Simulation summary

Calculations on vanadium(V) oxide (#12) with r2SCAN shifted to the HSE06 gap yield a direct absorption edge (α = 1 μm⁻¹) of 3.55 eV, a computed optical absorption onset relative to E_g of 0.27 eV, a direct absorption edge (α = 10 μm⁻¹) of 3.84 eV, an α at 589 nm (direct transitions only) of 0.00 per μm and an ideal solar conversion efficiency of a 0.5 micron thick PV cell without phonon-assisted absorption of 1.1 %.

With r2SCAN shifted to the HSE06 gap, we obtain for cadmium orthovanadate (#64) a direct absorption edge (α = 1 μm⁻¹) of 4.50 eV, a computed optical absorption onset relative to E_g of 0.23 eV, a direct absorption edge (α = 10 μm⁻¹) of 4.71 eV, an α at 589 nm (direct transitions only) of 0.00 per μm and an ideal solar conversion efficiency of a 0.5 micron thick PV cell without phonon-assisted absorption of 0.0 %.

With r2SCAN shifted to the HSE06 gap+SOC, we obtain for bismuth magnesium titanate (#146) a direct absorption edge (α = 1 μm⁻¹) of 3.79 eV, a computed optical absorption onset relative to E_g of 0.07 eV, a direct absorption edge (α = 10 μm⁻¹) of 3.87 eV, an α at 589 nm (direct transitions only) of 0.00 per μm and an ideal solar conversion efficiency of a 0.5 micron thick PV cell without phonon-assisted absorption of 0.3 %.

Calculations on Ba2Ti6O11N2 (#8) with r2SCAN shifted to the HSE06 gap yield a direct absorption edge (α = 1 μm⁻¹) of 3.13 eV, a computed optical absorption onset relative to E_g of 0.05 eV, a direct absorption edge (α = 10 μm⁻¹) of 3.18 eV, an α at 589 nm (direct transitions only) of 0.00 per μm and an ideal solar conversion efficiency of a 0.5 micron thick PV cell without phonon-assisted absorption of 3.2 %.

With r2SCAN shifted to the HSE06 gap, we obtain for BaZnBe2O4 (#190) a direct absorption edge (α = 1 μm⁻¹) of 4.79 eV, a computed optical absorption onset relative to E_g of 0.41 eV, a direct absorption edge (α = 10 μm⁻¹) of 5.33 eV, an α at 589 nm (direct transitions only) of 0.00 per μm and an ideal solar conversion efficiency of a 0.5 micron thick PV cell without phonon-assisted absorption of 0.0 %.

Calculations on KEu(SO4)2 (#164) with r2SCAN shifted to the HSE06 gap yield a direct absorption edge (α = 1 μm⁻¹) of 2.87 eV, a computed optical absorption onset relative to E_g of 0.03 eV, a direct absorption edge (α = 10 μm⁻¹) of 2.93 eV, an α at 589 nm (direct transitions only) of 0.00 per μm and an ideal solar conversion efficiency of a 0.5 micron thick PV cell without phonon-assisted absorption of 6.0 %.

With r2SCAN+rVV10 shifted to the HSE06 gap, we obtain for LiZnI3 (#2) a direct absorption edge (α = 1 μm⁻¹) of 4.45 eV, a computed optical absorption onset relative to E_g of 0.32 eV, a direct absorption edge (α = 10 μm⁻¹) of 4.86 eV, an α at 589 nm (direct transitions only) of 0.00 per μm and an ideal solar conversion efficiency of a 0.5 micron thick PV cell without phonon-assisted absorption of 0.0 %.

With r2SCAN+rVV10 shifted to the HSE06 gap, we obtain for Cs3Mg2Br7 (#139) a direct absorption edge (α = 1 μm⁻¹) of 4.74 eV, a computed optical absorption onset relative to E_g of 0.26 eV, a direct absorption edge (α = 10 μm⁻¹) of 6.14 eV, an α at 589 nm (direct transitions only) of 0.00 per μm and an ideal solar conversion efficiency of a 0.5 micron thick PV cell without phonon-assisted absorption of 0.0 %.

With r2SCAN+rVV10 shifted to the HSE06 gap, we obtain for C16H12N2O (#2) a direct absorption edge (α = 1 μm⁻¹) of 3.78 eV, a computed optical absorption onset relative to E_g of 0.06 eV, a direct absorption edge (α = 10 μm⁻¹) of 3.84 eV, an α at 589 nm (direct transitions only) of 0.00 per μm and an ideal solar conversion efficiency of a 0.5 micron thick PV cell without phonon-assisted absorption of 0.3 %.

Calculations on RaRe2O8 (#164) with r2SCAN+rVV10 shifted to the HSE06 gap yield a direct absorption edge (α = 1 μm⁻¹) of 5.54 eV, a computed optical absorption onset relative to E_g of 0.03 eV, a direct absorption edge (α = 10 μm⁻¹) of 5.67 eV, an α at 589 nm (direct transitions only) of 0.00 per μm and an ideal solar conversion efficiency of a 0.5 micron thick PV cell without phonon-assisted absorption of 0.0 %.

Calculations on KPuSn2Br8 (P2/m) with r2SCAN+rVV10 shifted to the HSE06 gap yield a direct absorption edge (α = 1 μm⁻¹) of 3.03 eV, a computed optical absorption onset relative to E_g of 0.30 eV, a direct absorption edge (α = 10 μm⁻¹) of 4.54 eV, an α at 589 nm (direct transitions only) of 0.00 per μm and an ideal solar conversion efficiency of a 0.5 micron thick PV cell without phonon-assisted absorption of 2.8 %.

With r2SCAN+U shifted to the HSE06 gap, we obtain for NaCrTiO4 (#74) a direct absorption edge (α = 1 μm⁻¹) of 3.78 eV, a computed optical absorption onset relative to E_g of 0.37 eV, a direct absorption edge (α = 10 μm⁻¹) of 4.78 eV, an α at 589 nm (direct transitions only) of 0.00 per μm and an ideal solar conversion efficiency of a 0.5 micron thick PV cell without phonon-assisted absorption of 0.6 %.

With r2SCAN shifted to the HSE06 gap, we obtain for CeMg2H7 (P41212) a direct absorption edge (α = 1 μm⁻¹) of 3.10 eV, a computed optical absorption onset relative to E_g of 0.03 eV, a direct absorption edge (α = 10 μm⁻¹) of 5.34 eV, an α at 589 nm (direct transitions only) of 0.00 per μm and an ideal solar conversion efficiency of a 0.5 micron thick PV cell without phonon-assisted absorption of 3.0 %.

Calculations on cesium octafluororhenate(VII) (#129) with r2SCAN shifted to the HSE06 gap yield a direct absorption edge (α = 1 μm⁻¹) of 4.13 eV, a computed optical absorption onset relative to E_g of 0.43 eV, a direct absorption edge (α = 10 μm⁻¹) of 4.80 eV, an α at 589 nm (direct transitions only) of 0.00 per μm and an ideal solar conversion efficiency of a 0.5 micron thick PV cell without phonon-assisted absorption of 0.0 %.

Calculations on CaMnOS (#36) with r2SCAN shifted to the HSE06 gap yield a direct absorption edge (α = 1 μm⁻¹) of 3.91 eV, a computed optical absorption onset relative to E_g of 0.16 eV, a direct absorption edge (α = 10 μm⁻¹) of 4.11 eV, an α at 589 nm (direct transitions only) of 0.00 per μm and an ideal solar conversion efficiency of a 0.5 micron thick PV cell without phonon-assisted absorption of 0.1 %.

Calculations on ordered Rb0.5K0.5I (#166) with r2SCAN+rVV10 shifted to the HSE06 gap yield a direct absorption edge (α = 1 μm⁻¹) of 4.98 eV, a computed optical absorption onset relative to E_g of 0.01 eV, a direct absorption edge (α = 10 μm⁻¹) of 5.81 eV, an α at 589 nm (direct transitions only) of 0.00 per μm and an ideal solar conversion efficiency of a 0.5 micron thick PV cell without phonon-assisted absorption of 0.0 %.